amorphous Al<sub>2</sub>O<sub>3</sub> film surface with an areal OH density of 7.2/nm², reaction O-H* + SiCl4 → O-SiCl3* + HCl, supercell area 1.11 nm², p<sub>gas</sub> = 10 Pa | transition-state theory on r2SCAN+rVV10 (remark: this method missed its lab check on sticking probabilities; a lower path may exist; an adduct forms first, over the path's highest saddle; one patch of a glass that a learned potential made; other bonds change too; the slab has a lower form) | log10 of the reaction probability per surface collision at 250 °C -1.1
hydroxylated monoclinic HfO2(-111), with 2.3 terminal OH and 2.3 bridging OH per nm², reaction [C4H9S]* + MoO2Cl2 → Cl* + [C4H9S]MoO2Cl at a full inhibitor layer of butanethiol (bound by BuSH + OH* → C4H9S* + H2O; 3.8 per nm²), 1.31 nm² cell, gas at 10 Pa | transition-state theory on rev-vdW-DF2//r2SCAN+rVV10 (remark: not checked against measurements; a higher saddle may lie on the way; no saddle was found; the products lie above the transition state; with estimated vibrations) | log10 of the reaction probability per surface collision at 400 °C -1.5
W (110), bare, reaction W-[C4H11Si]* + MoCl5 → W-MoCl4* + [C4H11Si]Cl at a full inhibitor layer of butylsilane (bound by SiH3(nBu) → SiC4H11* + ½ H2; 4.7 per nm²), supercell area 1.48 nm², p<sub>gas</sub> = 10 Pa | transition-state theory on rev-vdW-DF2//r2SCAN+rVV10 (remark: not checked against measurements; from a constrained structure, not a true saddle; the top is only an upper limit; the top may be a constrained point on the way into the layer; with estimated vibrations) | log10 of the reaction probability per surface collision at 400 °C -6.3
amorphous RuO<sub>2</sub> film on Ru(0001) bearing 3.8 OH/nm² (model of the native oxide on Ru), reaction HfCl4 → HfCl3* + Cl* at a full inhibitor layer of pyridine (bound by pyridine → pyridine*; 1.9 per nm²), supercell area 1.57 nm², p<sub>gas</sub> = 10 Pa | transition-state theory on r2SCAN+rVV10 (remark: not checked against measurements; an upper limit; one patch of a glass that a learned potential made; the reference layer relaxed to a lower form; with estimated vibrations) | log10 of the reaction probability per surface collision at 250 °C 0.0
bare TiN(100), reaction [C7H6O]* + Ru(tmm)(CO)3 → [C7H6O]Ru(tmm)(CO)2* + CO (Ru(tmm)(CO)3 = tricarbonyl(trimethylenemethane)ruthenium) at a full inhibitor layer of benzaldehyde (bound by benzaldehyde → benzaldehyde*; 2.2 per nm²), 1.78 nm² cell, gas at 10 Pa | transition-state theory on rev-vdW-DF2//r2SCAN+rVV10 (remark: not checked against measurements; a higher saddle may lie on the way; an unconfirmed saddle; other bonds change too; with estimated vibrations) | log10 of the reaction probability per surface collision at 250 °C -19.2
Cu (111), bare, reaction RuO4 → RuO3* + O* at a full inhibitor layer of butanethiol (bound by BuSH → C4H9S* + ½ H2; 6.1 per nm²), supercell area 1.48 nm², p<sub>gas</sub> = 10 Pa | transition-state theory on optB88-vdW//r2SCAN+rVV10 (remark: not checked against measurements; from a constrained structure, not a true saddle; the inhibitors move aside, over an unknown barrier; the top may be a constrained point on the way into the layer; the top of the way in, as none of the reaction's own was located; with estimated vibrations) | log10 of the reaction probability per surface collision at 250 °C -9.2
pristine NiAl(110), reaction [C4H9S]* + MoCl5 → Cl* + [C4H9S]MoCl4 at a full inhibitor layer of butanethiol (bound by BuSH → C4H9S* + ½ H2; 6.5 per nm²), supercell area 0.92 nm², p<sub>gas</sub> = 10 Pa | transition-state theory on r2SCAN+rVV10 (remark: not checked against measurements; an inhibitor lifts off the surface, over an unknown barrier; from a constrained structure, not a true saddle; includes a rearrangement of the surface; the top is only an upper limit; the top may be a constrained point on the way into the layer; with estimated vibrations) | log10 of the reaction probability per surface collision at 400 °C -13.9
Mo (110), bare, reaction WCl5 → WCl* + Cl* + Cl* + Cl* + Cl*, supercell area 1.12 nm², p<sub>gas</sub> = 10 Pa | transition-state theory on r2SCAN+rVV10 (remark: this method missed its lab check on sticking probabilities; an upper limit; no saddle was found) | log10 of the reaction probability per surface collision at 250 °C 0.0
Ru (0001), bare, reaction Mn(EtCp)2 → C14H17Mn* + H* (by C-H scission; Mn(EtCp)2 = bis(ethylcyclopentadienyl)manganese), supercell area 1.01 nm², p<sub>gas</sub> = 10 Pa | transition-state theory on optB88-vdW//r2SCAN+rVV10 (remark: r2SCAN+rVV10 missed its lab check on sticking probabilities; crowded by its periodic images; the gas's spin state is unsure) | log10 of the reaction probability per surface collision at 250 °C 0.0
amorphous SiO<sub>2</sub> film surface with an areal OH density of 4.1/nm², reaction [C2H3O2]* + Ru(cymene)(chd) → [C2H3O2]Ru(cymene)* + chd (Ru(cymene)(chd) = (1,3-cyclohexadiene)(p-cymene)ruthenium) at a full inhibitor layer of acetic acid (bound by AcOH + OH* → C2H3O2* + H2O; 3.4 per nm²), supercell area 1.45 nm², p<sub>gas</sub> = 10 Pa | transition-state theory on HSE06-D3(BJ)//r2SCAN+rVV10 (remark: not checked against measurements; from a constrained structure, not a true saddle; one patch of a glass that a learned potential made; the products lie above the transition state; the slab has a lower form; with estimated vibrations) | log10 of the reaction probability per surface collision at 250 °C -30.9
Pt (111), bare, reaction [C4H9O3P]H* + Hf(NMe2)4 → [C4H9O3P]Hf(NMe2)3* + HNMe2 (Hf(NMe2)4 = tetrakis(dimethylamido)hafnium) at a full inhibitor layer of butylphosphonic acid (bound by BuPO3H2 → PC4H10O3* + ½ H2; 4.8 per nm²), supercell area 1.67 nm², p<sub>gas</sub> = 10 Pa | transition-state theory on r2SCAN+rVV10 (remark: not checked against measurements; an upper limit; with estimated vibrations) | log10 of the reaction probability per surface collision at 250 °C 0.0
bare TaN(100) (cubic, distorted), reaction MoO2(acac)2 → C10H13MoO6* + H* (by C-H scission, on the surface's metal atoms; MoO2(acac)2 = bis(acetylacetonato)dioxomolybdenum), supercell area 1.54 nm², p<sub>gas</sub> = 10 Pa | transition-state theory on optB88-vdW//r2SCAN+rVV10 (remark: r2SCAN+rVV10 missed its lab check on sticking probabilities; a structure isn't fully relaxed; crowded by its periodic images; its electronic state is in doubt; other bonds change too; the ideal slab's distortion is peculiar to this cell) | log10 of the reaction probability per surface collision at 250 °C 0.0